Computed values

At the r2SCAN+rVV10 level, a (001) slab of La6 P2 Sb1 Te3 in C2/m (outermost layer half a plane of Sb, subsurface La) shows a surface energy of 1.16 J/m².